Simulation summary

As measured, Ni (Fm-3m) has an ordered moment of 0.6 μB (fcc, for Ni, 0 K, neutron diffraction). revTPSS gives Ni a N(E) within ~0.4 eV of EF of 1.359 states/eV per atom, a near-EF spin polarization of -67.01 % and a largest atomic spin magnetic moment of 0.623 Bohr magnetons.
LAK gives A15 PbNb3 (Pm-3n) (remark: doubtful) a N(E) within ~0.4 eV of EF of 0.955 states/eV per atom.
PBEsol predicts that Si2CGe (R3m) has a N(E) within ~0.4 eV of EF of 0.267 states/eV per atom.
r²SCAN predicts that Co7Rh3 (P3m1) has a N(E) within ~0.4 eV of EF of 0.933 states/eV per atom, a near-EF spin polarization of -41.95 % and a largest atomic spin magnetic moment of 2.107 Bohr magnetons.
PBEsol predicts that the Bi_Hf defect in Ti3HfN4 (R-3m) (1 out of 4) has a N(E) within ~0.4 eV of EF of 0.389 states/eV per atom.
PBE predicts that Co substituting for Cu in Cu (Fm-3m) (1 in 27) has a N(E) within ~0.4 eV of EF of 0.401 states/eV per atom, a near-EF spin polarization of -24.96 %, a total magnetization of the cell of 0.705 Bohr magnetons and a largest atomic spin magnetic moment of 0.972 Bohr magnetons.
LDA (VWN) gives Hf2Ti3CN4 (R-3m) a N(E) within ~0.4 eV of EF of 0.370 states/eV per atom.
revPBE predicts that the Se_As defect in Nb2AsP (Imm2) (x_Se = 20%) has a N(E) within ~0.4 eV of EF of 0.276 states/eV per atom.
RPBE gives Zr substituting for K in KBi2 (I41/amd) (under +3.6% of biaxial strain in the (001) plane, 1 in 8) a N(E) within ~0.4 eV of EF of 0.484 states/eV per atom.
LDA gives Mg (Cmcm) a N(E) within ~0.4 eV of EF of 0.406 states/eV per atom.
LDA predicts that a neutral Ti-on-Ge antisite (site 3 of 3) in Ti4Ge3Si5 (C2) (36-atom cell) has a N(E) within ~0.4 eV of EF of 0.446 states/eV per atom.
PBE+D3(BJ) predicts that NbMo3S8 (Imm2) (remark: doubtful) has a N(E) within ~0.4 eV of EF of 0.241 states/eV per atom.